Computed values

PBEsol ΔSCF on r2SCAN geometries run on anatase (TiO2), defect pair of interstitial hydrogen and nitrogen on the oxygen site (H_{i}–N_{O}), charge 0, atom: O with 3 Ti at 1.89 to 2.01 Å, 3.0 Å from the defect (remark: such values missed their lab check) finished: core-level O 1s binding-energy shift (relative to the perfect crystal) = 0.09 eV